Computed values

A substitutional Mn impurity at the Cu site (MnCu) (site 2 of 3) in TiCu3Zn4 intermetallic (No. 123) (1 out of 12) was studied in BEEF-vdW (remark: doubtful: it includes the strain energy of another functional's geometry), where its ΔE_sub equals 0.02 eV. A substitutional C impurity at the N site (CN) (next to 1 In, 2 Sc and 3 Y) in yttrium scandium indium nitride (Y3Sc3In2N8) (No. 10) (1 out of 16) was studied in HSE, where its ΔE_sub equals 4.16 eV. Zn substituting for Cr in Cr3Ge (Pm-3n) (1 in 24) was studied in PET-OMat-S (machine-learned potential), where its ΔE_sub equals 1.61 eV. Within r²SCAN, a substitutional Zr impurity at the Ba site (ZrBa) (next to 4 Al and 8 Ga) in ordered BaGa1.5Al0.5 (No. 69) (1 out of 8) is found to have a ΔE_sub of 1.69 eV. Within PET-MAD-S 1.6 (machine-learned potential), a substitutional Zr impurity at the La site (ZrLa) in SrLaY2Co intermetallic (No. 10) (1 out of 6) is found to have a ΔE_sub of 0.52 eV. Within MACE-MPA-0 (machine-learned potential), a substitutional I impurity at the S site (IS) (site 1 of 2) in Sn4AsSeS2 (No. 10) (1 out of 8) is found to have a ΔE_sub of 0.39 eV. Ga substituting for Ge (site 2 of 4) in SnGe5 (C2221) (1 in 20) was studied in GGA-PBEsol (remark: doubtful: it relaxed to a cell whose proportions differ from the given one's by over 8%), where its ΔE_sub equals 0.05 eV. Within HSE, a substitutional Al impurity at the Ge site (AlGe) (site 6 of 7) in ordered Sn0.5Ge0.4375Si0.0625 (No. 1) (1 out of 14) is found to have a ΔE_sub of -0.12 eV. A substitutional C impurity at the B site (CB) (9-fold site) in barium palladium boride (Ba2Pd5B4) (No. 12) (1 out of 12) was studied in HSE (remark: doubtful: it includes the strain energy of another functional's geometry), where its ΔE_sub equals 0.60 eV. Within PET-OMat-S (machine-learned potential), Ag substituting for Cu in YCuF6 (R-3) (1 in 4) is found to have a ΔE_sub of 1.78 eV. A substitutional Cd impurity at the Ti site (CdTi) in macedonite (PbTiO3) (1 out of 8) was studied in GGA-PBEsol, where its ΔE_sub equals 8.83 eV. A substitutional As impurity at the Ge site (AsGe) (site 12 of 13) in tin germanide (SnGe13) (No. 1) (1 out of 26) was studied in PET-OMAD-S (machine-learned potential), where its ΔE_sub equals 0.39 eV. Within HSE, Cl substituting for Se in La2RhSe (R-3m) (1 in 7) (remark: doubtful: it includes the strain energy of another functional's geometry) is found to have a ΔE_sub of 0.16 eV. Within OFR2, a substitutional P impurity at the C site (PC) in Mg2Ti4CN (No. 164) (1 out of 4) (remark: doubtful: it includes the strain energy of another functional's geometry) is found to have a ΔE_sub of 0.94 eV. Within GGA-PBEsol, a substitutional Pb impurity at the Al site (PbAl) (site 1 of 2) in indium aluminum arsenide (InAl2As3) (No. 9) (1 out of 12) (remark: doubtful) is found to have a ΔE_sub of 1.80 eV. Within r²SCAN, a substitutional S impurity at the Cl site (SCl) in a sheet of lithium hafnium chloride (Li2HfCl6) (1 out of 24) is found to have a ΔE_sub of 3.07 eV. A substitutional B impurity at the C site (BC) (next to 2 Ta and 4 Ti) in tantalum titanium carbide (TaTi3C4) (No. 221) (1 out of 16) was studied in GGA-PBEsol (remark: doubtful), where its ΔE_sub equals 0.68 eV. A substitutional Li impurity at the Rh site (LiRh) in L12 TaRh3 (1 out of 24) was studied in r²SCAN+SOC, where its ΔE_sub equals 1.29 eV. Within r²SCAN, Ni substituting for Pd in Pd4Ag3Cu (C2/m) (1 in 16) is found to have a ΔE_sub of 0.82 eV. A substitutional Ga impurity at the Cd site (GaCd) (site 1 of 2) in magnesium cadmium tin oxide (MgCd2Sn3O6) (No. 1) (1 out of 4) was studied in HSE06+D3(BJ) (remark: doubtful: it includes the strain energy of another functional's geometry), where its ΔE_sub equals 0.55 eV. A substitutional Se impurity at the Br site (SeBr) in a sheet of Sc2O2ClBr (1 out of 4) was studied in HSE, where its ΔE_sub equals 2.42 eV. A substitutional Sn impurity at the P site (SnP) (site 1 of 4) in ordered GaP0.5As0.5 (No. 6) (1 out of 8) was studied in r²SCAN, where its ΔE_sub equals 2.08 eV. Within GGA-PBEsol, a substitutional Sn impurity at the Ag site (SnAg) in chalcopyrite AgAlTe2 (1 out of 8) is found to have a ΔE_sub of 1.95 eV. Within r²SCAN, a substitutional Sn impurity at the Pt site (SnPt) in cooperite (PtS) (1 out of 16) is found to have a ΔE_sub of 0.89 eV. A substitutional Cl impurity at the Se site (ClSe) (next to 2 Bi, 1 La and 3 Li) in lithium lanthanum bismuth selenide (Li2LaBiSe4) (No. 10) (1 out of 16) was studied in GGA-PBEsol (remark: doubtful), where its ΔE_sub equals -0.23 eV. A substitutional Mo impurity at the Sn site (MoSn) in alpha-SnO (1 out of 16) was studied in rVV10, where its ΔE_sub equals 2.39 eV. Sn substituting for Hf in HfTa2N (P4/nmm) (1 in 8) was studied in LDA (remark: doubtful: it includes the strain energy of another functional's geometry), where its ΔE_sub equals 5.73 eV. A substitutional Ti impurity at the Sb site (TiSb) (6-fold site) in Sb4Te3 (No. 166) (1 out of 16) was studied in r²SCAN, where its ΔE_sub equals -1.39 eV. A substitutional Al impurity at the Sn site (AlSn) (site 1 of 3) in Ba2MgAg3Sn4 intermetallic (No. 21) (1 out of 12) was studied in MACE-MPA-0 (machine-learned potential), where its ΔE_sub equals 0.38 eV. A substitutional Se impurity at the N site (SeN) in Ge2N2O (No. 36) (1 out of 16) was studied in r²SCAN (remark: doubtful), where its ΔE_sub equals 3.26 eV. Within r²SCAN, a substitutional Ir impurity at the Y site (IrY) in M'-YTaO4 (1 out of 4) is found to have a ΔE_sub of 9.95 eV. Within GGA-PBEsol, a substitutional As impurity at the N site (AsN) in anti-NiAs-type NbN (1 out of 18) is found to have a ΔE_sub of 5.59 eV.